{"compound": "bare C54-TiSi2(001)", "system": "Ge atom (bonded to 2 Si of the surface) of reacted GeCl4 (split into Ge (on Si) and 4 × Cl (on Ti)), coverage 0.64 per nm²", "method": "RPBE ΔSCF on r²SCAN+rVV10 geometries", "remark": "not checked against measurements; the thin slab distorts; the surface is metastable, as it has a lower form; a 3p hole stands in for the 3d one; other products may be lower", "XPS chemical shift of Ge 3d5/2 vs. Ge bonded to 4 Cl in GeCl4(g) (adsorbate-free surface work function added) [eV]": -6.46}